Calculated properties

Compound  Case  Functional  Remark  ¹¹⁵In C_Q [MHz]
low-density a-InGaZnO4 (ρ = 5.53 g/cm³)  In atom (bonded to 6 O; 3.80 Å from the defect) at an O vacancy (charge 0; the missing O was bonded to 3 In; nearest metals In at 1.8 Å, In at 2.3 Å, In at 2.3 Å, Ga at 3.6 Å and Zn at 3.6 Å)  HSE06 on r2SCAN geometries  such values missed their lab check, which had only other elements; a learned potential made the glass  -201